Simulation summary

Crystal  Symmetry  Method  Result
BaTi6O12  I4/m  HSE06 hybrid DFT  mass density 4.46 g/cm^3; E_hull (compound itself excluded from the hull) -7 meV per atom
monoclinic LiAl3ON3H  C2/m  r2SCAN meta-GGA  magnetic moment per atom 0.00 μB per atom